Simulation summary

La$_5$Ir$_2$Zn$_5$ [C2/m, No. 12] | DFT-r2SCAN | V$_{zz}$(Ir): 31.4 ×10²¹ V/m² | (V$_{xx}$ − V$_{yy}$)/V$_{zz}$ at the Ir site: 0.18 | size of the Ir NMR quadrupolar coupling C$_Q$: 620 MHz | highest pure quadrupole resonance frequency of iridium: 311 MHz
YIr$_3$B [Pm$\bar{3}$m, No. 221] | DFT-r2SCAN | V$_{zz}$(Ir): -9.61 ×10²¹ V/m² | (V$_{xx}$ − V$_{yy}$)/V$_{zz}$ at the Ir site: 0.00 | size of the Ir NMR quadrupolar coupling C$_Q$: 190 MHz | highest pure quadrupole resonance frequency of iridium: 94.8 MHz
Ba8IrAu3 [C222] | DFT-r2SCAN | V$_{zz}$(Ir): -2.12 ×10²¹ V/m² | (V$_{xx}$ − V$_{yy}$)/V$_{zz}$ at the Ir site: 0.31 | size of the Ir NMR quadrupolar coupling C$_Q$: 41.8 MHz | highest pure quadrupole resonance frequency of iridium: 21.2 MHz
Hg$_3$ZrO$_2$F$_6$ [P$\bar{3}$m1, No. 164] | r2SCAN+rVV10 | V$_{zz}$(Hg): -50.1 ×10²¹ V/m² | (V$_{xx}$ − V$_{yy}$)/V$_{zz}$ at the Hg site: 0.06 | size of the Hg NMR quadrupolar coupling C$_Q$: 469 MHz | highest pure quadrupole resonance frequency of mercury: 234 MHz | (V$_{xx}$ − V$_{yy}$)/V$_{zz}$ at the Zr site: 0.00
Na4HgP2 [R-3m] | r2SCAN+rVV10 | V$_{zz}$(Hg): -78.7 ×10²¹ V/m² | (V$_{xx}$ − V$_{yy}$)/V$_{zz}$ at the Hg site: 0.00 | size of the Hg NMR quadrupolar coupling C$_Q$: 737 MHz | highest pure quadrupole resonance frequency of mercury: 368 MHz
Sr$_3$Ir$_2$In$_2$ [Pbcm, No. 57] | DFT-r2SCAN | V$_{zz}$(Ir): 20.4 ×10²¹ V/m² | (V$_{xx}$ − V$_{yy}$)/V$_{zz}$ at the Ir site: 0.97 | size of the Ir NMR quadrupolar coupling C$_Q$: 403 MHz | highest pure quadrupole resonance frequency of iridium: 231 MHz
Fe$_2$AuAl$_3$ [P4/mmm, No. 123] | DFT-r2SCAN | V$_{zz}$(Au): -7.85 ×10²¹ V/m² | (V$_{xx}$ − V$_{yy}$)/V$_{zz}$ at the Au site: 0.00 | size of the Au NMR quadrupolar coupling C$_Q$: 104 MHz | highest pure quadrupole resonance frequency of gold: 51.9 MHz
Gd$_2$Au [Pnma, No. 62] | DFT-r2SCAN | V$_{zz}$(Au): -15.0 ×10²¹ V/m² | (V$_{xx}$ − V$_{yy}$)/V$_{zz}$ at the Au site: 0.48 | size of the Au NMR quadrupolar coupling C$_Q$: 198 MHz | highest pure quadrupole resonance frequency of gold: 103 MHz
ZrCoAu [Cmcm, No. 63] | DFT-r2SCAN | V$_{zz}$(Au): -23.2 ×10²¹ V/m² | (V$_{xx}$ − V$_{yy}$)/V$_{zz}$ at the Au site: 0.01 | size of the Au NMR quadrupolar coupling C$_Q$: 307 MHz | highest pure quadrupole resonance frequency of gold: 153 MHz
Ag7Au3Al [P3m1] | DFT-r2SCAN | V$_{zz}$(Au): 11.5 ×10²¹ V/m² | (V$_{xx}$ − V$_{yy}$)/V$_{zz}$ at the Au site: 1 | size of the Au NMR quadrupolar coupling C$_Q$: 152 MHz | highest pure quadrupole resonance frequency of gold: 87.7 MHz
IrPtGe$_2$ [Pmn2$_1$, No. 31] | DFT-r2SCAN | V$_{zz}$(Ir): 11.1 ×10²¹ V/m² | (V$_{xx}$ − V$_{yy}$)/V$_{zz}$ at the Ir site: 0.34 | size of the Ir NMR quadrupolar coupling C$_Q$: 219 MHz | highest pure quadrupole resonance frequency of iridium: 112 MHz | V$_{zz}$(Pt): 15.1 ×10²¹ V/m² | (V$_{xx}$ − V$_{yy}$)/V$_{zz}$ at the Pt site: 0.58
TaVPt2 [Cmmm] | DFT-r2SCAN | V$_{zz}$(Ta): -6.52 ×10²¹ V/m² | (V$_{xx}$ − V$_{yy}$)/V$_{zz}$ at the Ta site: 0.78 | size of the Ta NMR quadrupolar coupling C$_Q$: 500 MHz | highest pure quadrupole resonance frequency of tantalum: 100 MHz
BaSrAu$_2$Ga$_2$ [P$\bar{3}$m1, No. 164] | DFT-r2SCAN | V$_{zz}$(Au): 31.5 ×10²¹ V/m² | (V$_{xx}$ − V$_{yy}$)/V$_{zz}$ at the Au site: 0.00 | size of the Au NMR quadrupolar coupling C$_Q$: 416 MHz | highest pure quadrupole resonance frequency of gold: 208 MHz
K$_6$OCl$_3$ [R$\bar{3}$c, No. 167] | r2SCAN+rVV10 | V$_{zz}$(K): -3.67 ×10²¹ V/m² | (V$_{xx}$ − V$_{yy}$)/V$_{zz}$ at the K site: 0.13 | size of the K NMR quadrupolar coupling C$_Q$: 5.34 MHz | highest pure quadrupole resonance frequency of potassium: 2.68 MHz | V$_{zz}$(O): 0.38 ×10²¹ V/m² | (V$_{xx}$ − V$_{yy}$)/V$_{zz}$ at the O site: 0.00
CaFeIrP$_2$ [I$\bar{4}$m2, No. 119] | DFT-r2SCAN | V$_{zz}$(Ir): 7.54 ×10²¹ V/m² | (V$_{xx}$ − V$_{yy}$)/V$_{zz}$ at the Ir site: 0.01 | size of the Ir NMR quadrupolar coupling C$_Q$: 149 MHz | highest pure quadrupole resonance frequency of iridium: 74.4 MHz
Ba$_6$PdPtAg$_2$ [P2$_1$/c, No. 14] | DFT-r2SCAN | V$_{zz}$(Pt): -3.47 ×10²¹ V/m² | (V$_{xx}$ − V$_{yy}$)/V$_{zz}$ at the Pt site: 0.85